DFT results

With r²SCAN+rVV10//rev-vdW-DF2, we obtain for the step CH3CH(CH3)OH* → CH3C(CH3)OH* + H* on hfac-precovered Rh(111) (1.3 hfac/nm²) (1.57 nm² cell, hfac: hexafluoroacetylacetonate) (remark: the same calculation in rev-vdW-DF2 missed its lab check on clean surfaces' barriers; the slab's lower magnetic state isn't used; the clean surface's cell may differ in width) a change in apparent activation energy relative to the clean surface, both measured from the gas phase of -0.27 eV.
With rev-vdW-DF2, we obtain for the elementary step N2O* ⟶ N2* + O* on a Ru(0001) surface precovered with 4-isopropyltoluene at 0.6 nm⁻² (1.59 nm² cell, cymene: p-cymene) (remark: this method missed its lab check on clean surfaces' barriers; the clean surface's value is doubtful; the clean surface's cell may differ in width) a change in apparent activation energy relative to the clean surface, both measured from the gas phase of 0.00 eV.
Calculations on the reaction IrH(CO)4* → Ir(CO)4* + H* on Ir(111) precovered with 5.8 CO per nm² (1.03 nm² cell) with r²SCAN+rVV10//rev-vdW-DF2 (remark: the same calculation in rev-vdW-DF2 missed its lab check on clean surfaces' barriers; the layer rearranges into a higher form than its reference, and a lower one may exist; only an estimate, as no saddle converged; the clean surface's value is doubtful) yield a change in apparent activation energy relative to the clean surface, both measured from the gas phase of 1.00 eV.
With rev-vdW-DF2, we obtain for the decomposition of Co(CO)3(NO)* to Co(CO)3* + NO* on C2H5-covered Al/Co-terminated CoAl(110) at 3.3 C2H5/nm² (0.91 nm² cell) (remark: this method missed its lab check on clean surfaces' barriers; the barrier may be too high, as the path starts above the reactants' lowest state; the program warned about an electronic state; the clean surface's value is doubtful) a change in apparent activation energy relative to the clean surface, both measured from the gas phase of 0.45 eV.
Calculations on bond scission in (CH3)2NNH2* to give N(CH3)2* and NH2* on Mo(110) with a pre-existing CO adlayer of density 10.7 nm⁻² (1.12 nm² cell) with RPBE//rev-vdW-DF2 yield a change in apparent activation energy relative to the clean surface, both measured from the gas phase of 2.90 eV.
With RPBE//rev-vdW-DF2, we obtain for SiH3Cl* → SiH2Cl* + H* over Ni-terminated δ-Ni2Si(100) (axes b < a < c) in the presence of 13.4 Si per nm² (1.05 nm² cell) (remark: the surface itself rearranges; it binds differently on the clean surface) a change in apparent activation energy relative to the clean surface, both measured from the gas phase of 1.86 eV.
With r²SCAN+rVV10//rev-vdW-DF2, we obtain for the surface reaction SiCl4* ⟶ SiCl3* + Cl* over Si-terminated MnP-type RhSi (011) (b < a < c) bearing 12.6 Si per nm² of precoverage (1.58 nm² cell) (remark: the same calculation in rev-vdW-DF2 missed its lab check on clean surfaces' barriers; the search may have missed a lower arrangement of the layer; the saddle is mainly another motion than the bond's breaking; it binds differently on the clean surface) a change in apparent activation energy relative to the clean surface, both measured from the gas phase of -0.41 eV.
Calculations on the reaction Co(tmeda)Cl2* → Co(tmeda)Cl* + Cl* on Co/Si-terminated CoSi(100) precovered with 14.1 Si per nm² (1.56 nm² cell, tmeda: tetramethylethylenediamine) with r²SCAN+rVV10//rev-vdW-DF2 (remark: the same calculation in rev-vdW-DF2 missed its lab check on clean surfaces' barriers; the surface itself rearranges; the energy of spin polarization is rev-vdW-DF2's; the clean surface was searched harder than the layer; the slab's lower magnetic state isn't used; it binds differently on the clean surface) yield a change in apparent activation energy relative to the clean surface, both measured from the gas phase of 1.62 eV.
Calculations on the reaction Ni(Me-amd)2* → Ni(CH3NC(CH3)NCH2)(Me-amd)* + H* on Al/Ni-terminated NiAl(110) precovered with 11.0 H per nm² (1.64 nm² cell, Me-amd: N,N'-dimethylacetamidinate) with optB88-vdW//rev-vdW-DF2 (remark: the same calculation in rev-vdW-DF2 missed its lab check on clean surfaces' barriers; the clean surface was searched harder than the layer) yield a change in apparent activation energy relative to the clean surface, both measured from the gas phase of 0.63 eV.
Calculations on the reaction Al(CH3CH(CH2)CH3)3* → Al(CH3CH(CH2)CH3)2* + CH3CH(CH2)CH3* on Al/Sc-terminated Al3Sc(111) precovered with 2.0 acac per nm² (2.03 nm² cell, acac: acetylacetonate) with rev-vdW-DF2 (remark: this method missed its lab check on clean surfaces' barriers; the layer rearranges into a higher form than its reference, and a lower one may exist; it binds differently on the clean surface) yield a change in apparent activation energy relative to the clean surface, both measured from the gas phase of 0.75 eV.
With RPBE//rev-vdW-DF2, we obtain for the reaction SiHCl3* → SiCl3* + H* on Si-terminated Mo3Si(110) precovered with 8.9 C per nm² (1.35 nm² cell) (remark: the surface itself rearranges; may include a further rebuilding of the surface; it binds differently on the clean surface; the clean surface's value is doubtful) a change in apparent activation energy relative to the clean surface, both measured from the gas phase of 0.68 eV.
Calculations on the reaction SiH3CH3* → SiH2CH3* + H* on Si-terminated PtSi(011) (axes b < a < c) precovered with 6.3 Cl per nm² (1.58 nm² cell) with rev-vdW-DF2 (remark: this method missed its lab check on clean surfaces' barriers; the surface itself rearranges; it binds differently on the clean surface) yield a change in apparent activation energy relative to the clean surface, both measured from the gas phase of 0.27 eV.
With r²SCAN+rVV10//rev-vdW-DF2, we obtain for the reaction Cu(P(CH3)3)(acac)* → Cu(acac)* + P(CH3)3* on Al-terminated θ-CuAl2(001) precovered with 2.7 CH3CH(CH2)CH3 per nm² (1.83 nm² cell, acac: acetylacetonate) (remark: the same calculation in rev-vdW-DF2 missed its lab check on clean surfaces' barriers; the saddle has no imaginary mode on a rigid slab; the surface itself rearranges; the search may have missed a lower arrangement of the layer; the clean surface's value is doubtful; further bonds break past the saddle) a change in apparent activation energy relative to the clean surface, both measured from the gas phase of -0.02 eV.
With r²SCAN+rVV10//rev-vdW-DF2, we obtain for the reaction Ru(EtCp)2* → Ru(cyclo[C(CHCH3)CHCHCHCH])(EtCp)* + H* on Al-terminated RuAl(100) precovered with 22.3 Ru per nm² (1.61 nm² cell) (remark: the same calculation in rev-vdW-DF2 missed its lab check on clean surfaces' barriers; may include the slab's own magnetism; the search may have missed a lower arrangement of the layer; it binds differently on the clean surface) a change in apparent activation energy relative to the clean surface, both measured from the gas phase of -5.63 eV.
Calculations on the reaction Si3H8* → SiH3SiH2* + SiH3* on Ni/Si-terminated NiSi(111) precovered with 1.9 (EtCp) per nm² (1.54 nm² cell) with optB88-vdW//rev-vdW-DF2 (remark: the same calculation in rev-vdW-DF2 missed its lab check on clean surfaces' barriers; the barrier may be too high, as the path starts above the reactants' lowest state; the saddle has no imaginary mode on a rigid slab; an earlier saddle may be higher; the clean surface's value is doubtful; the clean surface's cell may differ in width) yield a change in apparent activation energy relative to the clean surface, both measured from the gas phase of -0.08 eV.
Calculations on SiH4* → SiH3* + H* on tetragonal MoSi2(112), Si-terminated, 1.8 C6H6 nm⁻² precoverage (1.65 nm² cell) with r²SCAN+rVV10//rev-vdW-DF2 (remark: the same calculation in rev-vdW-DF2 missed its lab check on clean surfaces' barriers; the clean surface's cell may differ in width; it binds differently on the clean surface) yield a change in apparent activation energy relative to the clean surface, both measured from the gas phase of 0.05 eV.
Calculations on the elementary step SiH4(ads) + Cl(ads) → SiH3(ads) + HCl(ads) on Si-terminated NbSi2(10-12) at a precoverage of 9.1 Cl nm⁻² (1.53 nm² cell) with r²SCAN+rVV10//rev-vdW-DF2 (remark: the same calculation in rev-vdW-DF2 missed its lab check on clean surfaces' barriers; the layer has a lower arrangement that the search missed; the barrier may be too high, as the path starts above the reactants' lowest state; the surface itself rearranges; the layer rearranges into a higher form than its reference, and a lower one may exist; the search may have missed a lower arrangement of the layer; may include a further rebuilding of the surface; it binds differently on the clean surface; the clean surface's value is doubtful) yield a change in apparent activation energy relative to the clean surface, both measured from the gas phase of 2.69 eV.
Calculations on the reaction IrCl(CO)3* + Al* → Ir(CO)3* + AlCl* on Al/Ir-terminated IrAl(110) precovered with 3.9 Al per nm² (1.02 nm² cell) with optB88-vdW//rev-vdW-DF2 (remark: the same calculation in rev-vdW-DF2 missed its lab check on clean surfaces' barriers; only an estimate, as no saddle converged; the clean surface's cell may differ in width; the clean surface's value is doubtful; the top lies below the separated reactants or products) yield a change in apparent activation energy relative to the clean surface, both measured from the gas phase of 0.41 eV.
Calculations on the elementary step TaF5* → TaF4* + F* on the Si termination of TaSi2(10-12) at 7.9 nm⁻² Cl precoverage (1.53 nm² cell) with rev-vdW-DF2 (remark: this method missed its lab check on clean surfaces' barriers; the surface itself rearranges; counts from the reactant's rearranged layer; the top may be too high, as its layer is in a higher form than the reactant's; may include a further rebuilding of the surface; it binds differently on the clean surface) yield a change in apparent activation energy relative to the clean surface, both measured from the gas phase of 1.67 eV.
Calculations on the reaction SiH2Cl2* → SiHCl2* + H* on Si-terminated IrSi(011) (axes b < a < c) precovered with 5.1 F per nm² (1.57 nm² cell) with optB88-vdW//rev-vdW-DF2 (remark: the same calculation in rev-vdW-DF2 missed its lab check on clean surfaces' barriers; the clean surface's value is doubtful) yield a change in apparent activation energy relative to the clean surface, both measured from the gas phase of -0.16 eV.